compound & symmetry & theory & bulk elastic modulus [GPa] \\
\hline
rhombohedral Rb$_{4}$ZnP$_{2}$ & R$\bar{3}$m, rhombohedral & MACE-MPA-0 (machine-learned potential) & 15 \\
tetragonal Au$_{2}$In$_{3}$Sn & P$\bar{4}$m2, tetragonal & GGA-PBEsol & 71 \\
triclinic Li$_{2}$TlBiI$_{4}$Br$_{2}$ & P1, triclinic & MACE-MPA-0+D3(BJ) (machine-learned potential) & 14 \\
hexagonal CsRbS & P6$_{3}$/mmc, hexagonal & GGA-PBEsol & 18 \\
trigonal CGeSi$_{4}$ & P3m1, trigonal & HSE & 108 \\
In2AlGaS6 & P1 & PET-MAD-S 1.6 (machine-learned potential) & 32 \\
tetragonal Mg$_{5}$Au & P4/mmm, tetragonal & MACE-MPA-0 (machine-learned potential) & 41 \\
LiBaAs & P4/nmm & SevenNet-l3i5 (machine-learned potential) & 26 \\